Computed values

| Crystal | Space group | System | Method | Remark | Result |
|---|---|---|---|---|---|
| orthorhombic CrO3 | Ama2 | +1.5% uniaxial deformation along [001] | PBE+D3(BJ) | - | maximum first-shell bond length around oxygen 1.756 Å; mean ε_trans -0.409 % |
| orthorhombic ordered Sn0.25Ge0.5Si0.25O2 | Cmm2 | - | PBE | - | maximum first-shell bond length around oxygen 2.286 Å |
| Cu2InAlO4 | P2/m | -1.6% biaxial strain in the (001) plane | PBE | - | maximum first-shell bond length around oxygen 2.188 Å; ε_⊥ (normal to the (001) plane) 0.757 % |
| LiTi3O4 | Cmmm | at 15 GPa | r²SCAN | - | maximum first-shell bond length around oxygen 2.123 Å; relative change in volume ΔV/V_0 -6.127 % |
| orthorhombic W2MoO9 | Cmmm | (001) biaxial strain, ε = -2% | PBEsol | - | maximum first-shell bond length around oxygen 1.906 Å; ε_⊥ (normal to the (001) plane) 0.233 % |
| orthorhombic ordered PbHf0.5Ti0.5O3 | Pmm2 | - | PBE | - | maximum first-shell bond length around oxygen 2.110 Å |
| orthorhombic Ca2V2O5 | Pbam | +1.2% uniaxial deformation along [100] | PBE | not the ground state | maximum first-shell bond length around oxygen 1.963 Å; mean ε_trans -0.373 % |
| orthorhombic BaSnZr2O6 | Pmm2 | (001) biaxial strain, ε = +0.5% | r²SCAN | - | maximum first-shell bond length around oxygen 2.380 Å |
| SnSi2O6 | C222 | - | LDA | - | maximum first-shell bond length around oxygen 1.605 Å |
| baddeleyite-type HfO2 | - | (010) biaxial strain, ε = -3% | PBE | - | maximum first-shell bond length around oxygen 2.239 Å; ε_⊥ (normal to the (010) plane) 2.264 % |
| orthorhombic BaPbZr2O6 | Amm2 | (001) biaxial strain, ε = -2.4% | PBEsol | - | maximum first-shell bond length around oxygen 2.308 Å; ε_⊥ (normal to the (001) plane) 2.697 % |
| PbZrO3 | Amm2 | - | PBEsol | - | maximum first-shell bond length around oxygen 2.201 Å |
| monoclinic LiBO2 | P2_1/c | -2.25% uniaxial deformation along [001] | PBEsol | - | maximum first-shell bond length around oxygen 1.413 Å; mean ε_trans 0.069 % |
| orthorhombic ordered Hf0.5Zr0.25Ti0.25O2 | Pmm2 | - | PBEsol | - | maximum first-shell bond length around oxygen 2.592 Å |
| monoclinic ordered CsO3I0.5Br0.5 | Cm | (001) biaxial strain, ε = -3% | PBEsol | - | maximum first-shell bond length around oxygen 1.837 Å; ε_⊥ (normal to the (001) plane) 3.303 % |
| monoclinic Ga2TiO5 | C2/c | +1.6% uniaxial deformation along [010] | PBE | - | maximum first-shell bond length around oxygen 2.147 Å; mean ε_trans -0.549 % |